Computed values

Mo thermal ALD on Mo(110) with Mo(CH2CHCH2)4 as the precursor and H2O2 as the co-reactant, doses: 10 Pa for 2 s then 100 Pa for 10 s, with 5 s purges
functional: a mean-field microkinetic model on rev-vdW-DF2 (worse than guessing on published processes)
remark: this model missed its lab check; the precursor already loosens a ligand as it lands; the model has no sink for the precursor's carbon, so any that stays limits growth; saturation is unsure, as dense layers rebuild the surface; no growth of Mo, with solid MoO2 favoured; that may be false, as this functional puts deposition too far uphill
net growth per cycle of molybdenum at a deposition temperature of 100 °C: 0.00 atoms/nm²
net growth per cycle of molybdenum at a deposition temperature of 200 °C: 0.00 atoms/nm²
net growth per cycle of molybdenum at a deposition temperature of 300 °C: 0.00 atoms/nm²